According to optPBE-vdW, the (10-10) Co$_{2}$Fe$_{7}$ surface (space group P-3m1, #164) (t$_{film}$ = 13.7 Å) has a density of states within about 0.2 eV of the Fermi energy of 0.778 states/eV per atom, a spin polarisation of the electronic states near the Fermi level of -3.73 % and a maximum local spin moment of 2.768 μ_B.